We ran r2SCAN+rVV10 on W(NtBu)2(NMe2)2 adsorbed on Si(110), with one H on each top Si atom (coverage 0.60 per nm², intact) and found that its closest nonbonded contact between adsorbate H and surface Si is 3.07 Å.